Simulation summary

Calculations on CaRuO3 (space group Pnma) with HSE yield a calculated gap of one spin of 2.80 eV.